Calculated properties

Q: What does r2SCAN+D3(BJ) give for C4H5N3Se [P-1] (remark: doubtful)?
A: The lattice constant c is 6.981 Å.

Q: What does DFT-r2SCAN give for intermetallic YNiCuZn [No. 160] (+2% uniaxial strain along [11-20])?
A: The volume is 17.0 Å³/atom.